First-principles data

Calculations on a free-standing Hf0.5Zr0.5O2 slab (parent phase: tetragonal P42/nmc, orientation: (101), cation layers: 2) (indexing cell: 3.6 × 3.6 × 5.2 Å, cation order: alternating Hf/Zr planes, H2O coverage: 4 per 45 Å² cell on each face) with r2SCAN+rVV10 (remark: not checked against measurements) yield an average nearest-neighbour bond length in cation plane 1 counted inwards from the surface (mean of upper and lower faces) of 2.117 Å.

Calculations on a free-standing (100) film of 6 cation layers cut from antipolar orthorhombic (Pbca) ZrO2 (indexed on a 10.1 × 5.3 × 5.1 Å cell, with 1 × (O replaced by NH) on each face per 27 Å² cell) with r2SCAN+rVV10 (remark: not checked against measurements) yield an average nearest-neighbour bond length in cation plane 1 counted inwards from the surface (mean of upper and lower faces) of 2.110 Å, an average nearest-neighbour bond length in cation plane 2 counted inwards from the surface (mean of upper and lower faces) of 2.124 Å and an average nearest-neighbour bond length in cation plane 3 counted inwards from the surface (mean of upper and lower faces) of 2.149 Å.

Calculations on an M-phase (P21/c) HfO2 (110) film with 6 layers of metal ions and vacuum on both sides (zero adsorbate coverage) with r2SCAN+rVV10 (remark: not checked against measurements) yield an average nearest-neighbour bond length in cation plane 1 counted inwards from the surface (mean of upper and lower faces) of 2.063 Å, an average nearest-neighbour bond length in cation plane 2 counted inwards from the surface (mean of upper and lower faces) of 2.121 Å and an average nearest-neighbour bond length in cation plane 3 counted inwards from the surface (mean of upper and lower faces) of 2.116 Å.

With r2SCAN+rVV10, we obtain for a free-standing (100) film of 6 cation layers cut from brookite (Pbca) TiO2 (indexed on a 9.2 × 5.4 × 5.1 Å cell, in-plane lattice relaxed, with areas as cut, bare) (remark: not checked against measurements) an average nearest-neighbour bond length in cation plane 1 counted inwards from the surface (mean of upper and lower faces) of 1.853 Å, an average nearest-neighbour bond length in cation plane 2 counted inwards from the surface (mean of upper and lower faces) of 1.947 Å and an average nearest-neighbour bond length in cation plane 3 counted inwards from the surface (mean of upper and lower faces) of 1.951 Å.